First-principles data

| crystal | space group | system | functional | remark | result |
|---|---|---|---|---|---|
| clean Cu(111) surface | - | Cl atom (bonded to 3 Cu of the surface) of reacted MoOCl4 (split into Cl3MoO (on Cu) and Cl (on Cu)), adsorbate coverage of 1.14 per nm² | r2SCAN ΔSCF on r2SCAN+rVV10 geometries | its lab check passed, but had no case like this; other products may be lower | Fermi-referenced Cl 2p3/2 XPS binding energy calibrated to a single measured peak 198.20 eV |
| Al | Fm-3m | Re on Al's site at the coherent twin boundary on (111), relative to its site in the bulk | r2SCAN (VASP) | not checked against measurements; the reference site may not be converged | E_site at d = 0.0 Å from the fault center (hexagonal layer) -0.035 eV; E_seg (cubic stacking, 2.3 Å from the fault midplane) 0.238 eV; E_seg (cubic stacking, 4.6 Å from the fault midplane) 0.005 eV; E_seg (cubic stacking, 6.9 Å from the fault midplane) 0.050 eV |
| a (001) superlattice of perovskite SrTiO3 and SrHfO3 | - | 1 and 1 cation planes in turn, stress-free, space group Pc, pseudocubic axes a ≤ b | r2SCAN+rVV10 | not checked against measurements; the cell is polar, so this may be a frozen ferroelectric's response; its symmetry isn't settled; omits the quantum motion that keeps real SrTiO3 non-polar | P_ionic from formal oxidation states 12.3 μC/cm² |
| amorphous-phase InGaZnO₄ | - | O atom (bonded to 1 In, 1 Ga and 1 Zn; 3.45 Å from the defect) at an O vacancy (charge +2; the missing O was bonded to 1 Ga and 2 Zn; nearest metals Zn at 2.6 Å, Zn at 2.8 Å, Zn at 2.9 Å, Ga at 2.9 Å and Ga at 3.5 Å) | HSE06 on r2SCAN geometries | such values missed their lab check; a learned potential made the glass | oxygen-17 quadrupolar coupling C_Q 4.68 MHz |
| reaction SiCl₃CH₃* → CH₃* + SiCl₃* on Si-terminated MnP-type RhSi(011) (axes b < a < c) | - | - | r2SCAN+rVV10//rev-vdW-DF2 | the same calculation in rev-vdW-DF2 missed its lab check; a structure isn't fully relaxed | Ea from the adsorbed reactant 1.98 eV; transition-state energy relative to the gas-phase reactant 1.44 eV |
| AlF adlayer on the Rh(111) surface | - | in-plane cell area 1.01 nm² | rev-vdW-DF2 | - | WF at 1.0 per nm² 5.87 eV; mean Bader charge per adsorbate at 1.0 per nm² 1.13 e; WF at 7.9 per nm² 4.46 eV; mean Bader charge per adsorbate at 7.9 per nm² 1.14 e; WF at 8.9 per nm² 4.86 eV; mean Bader charge per adsorbate at 8.9 per nm² 1.16 e |
| a-GaZnO (Ga:Zn = 5:1) | - | Ga atom (neighbours O at 1.82, 1.85 and 1.86 Å; H at 1.67 Å; nearest metal Ga at 3.07 Å; 1.67 Å from the defect) at an O vacancy holding one H (charge 0; as H on metal; the missing O was bonded to 3 Ga; nearest metals Ga at 1.8 Å, Ga at 1.9 Å, Ga at 2.8 Å, Ga at 2.9 Å and Zn at 3.4 Å) | r²SCAN | a learned potential made the glass; the structure isn't a minimum in HSE06; this form is never the stable one in HSE06 | s-projected atomic spin population (PAW sphere) 0.020 electrons; p component of the local spin magnetization in the PAW sphere 0.035 electrons; d component of the site-projected spin magnetisation (PAW sphere) 0.005 electrons |
| a 3-atom Co cluster on bare cubic TaN(100), distorted | - | lowest flat-lying form | GGA-PBEsol | a soft, vacancy-free slab, unlike the real crystal | shortest Co-Co bond length in the cluster 2.37 Å; nearest-neighbour distance to surface N 1.79 Å; net Bader charge of the cluster -0.39 e; cluster net spin magnetic moment from Hirshfeld analysis 3.0 μB; adhesion energy relative to the free cluster frozen in its supported geometry (positive = bound) 8.37 eV |
| the reaction Cu(hfac)2* → Cu(CF3C(O)CC(CF3)O)(hfac)* + H* on Al-terminated θ-CuAl2(001) precovered with 15.9 Al per nm² | - | 1.83 nm² cell, hfac: hexafluoroacetylacetonate | r2SCAN+rVV10//rev-vdW-DF2 | the same calculation in rev-vdW-DF2 missed its lab check on clean surfaces' barriers; only an estimate, as no saddle converged | transition-state energy relative to the gas-phase reactant -2.31 eV |
| wurtzite BeO | - | F-on-O substitution (FO), defect charge +1, concentration 1e20 cm⁻³, carrier-phonon scattering not included | PBEsol (partly with r2SCAN force constants) + T-matrix and Boltzmann transport | the same calculation in r2SCAN missed its lab check on dopants that give free carriers; the defect's scattering is probably a little low | average phonon-defect scattering rate at 3 THz 0.23 ns⁻¹; average phonon-defect scattering rate at 4 THz 0.78 ns⁻¹; average phonon-defect scattering rate at 6 THz 7.5 ns⁻¹; average phonon-defect scattering rate at 8 THz 53 ns⁻¹; average phonon-defect scattering rate at 12 THz 56 ns⁻¹; average phonon-defect scattering rate at 16 THz 44 ns⁻¹ |
| gas-phase reaction Ru(cod)(CO)3 → Ru(CO)3 + cod | - | cod: 1,5-cyclooctadiene | ωB97M(2)//PBE0-D3(BJ) | not checked against measurements | ΔH_298K of reaction 277.0 kJ/mol |
| oxidation of the Si–H bond in the silicon cluster model Si(SiH₃)₃–H by HO₂⁻ in aqueous solution | - | reactants plus 3 explicit H2O, etchant conc. 1 M, multistep oxidative route | B3LYP-D4/C-PCM | this method missed its lab check | ΔG at 25 °C from the lower to the upper of the two points defining the ωB97M-V barrier 88.0 kJ/mol |
| amorphous indium magnesium oxide with In:Mg = 5:1 | - | - | r²SCAN | a learned potential made the glass; not checked against measurements | share of linked metal-oxygen polyhedra that share a corner 69 %; share of linked metal-oxygen polyhedra that share an edge 29 %; share of linked metal-oxygen polyhedra that share a face 1 % |
| Mo3Al | Pm-3n | Co on Al's site | RPBE | - | local magnetic moment of the Co defect atom, positive when parallel to the cell's total moment 1.30 μB |
| clean Ru(0001) surface | - | reaction Hf(NMe2)4 → C8H23HfN4* + H* (by C-H scission; Hf(NMe2)4 = tetrakis(dimethylamido)hafnium) at a full inhibitor layer of 1,2,4-triazole (bound by triazole → C2H3N3*; 3.8 per nm²), 1.57 nm² supercell, gas pressure 10 Pa | transition-state theory on r2SCAN+rVV10 | not checked against measurements; with estimated vibrations | activation energy of the reaction from the adsorbed state, from the local Arrhenius slope at 250 °C 0.12 eV; log10 of the prefactor of the reaction from the adsorbed state in s⁻¹ at 250 °C 8.6; lg(k/s⁻¹) for the reaction starting from the adsorbed state, 250 °C 7.4; log10 of the back-reaction rate constant in s⁻¹ at 250 °C 10.9; log10 of the reaction probability at 250 °C -3.7 |
| gas-phase dissociation WF5(SMe)⁺ → WF5 + SMe⁺ | - | - | ωB97M-V//ωB97X-D3(BJ) | not checked against measurements | dissociation energy D_0 1.96 eV |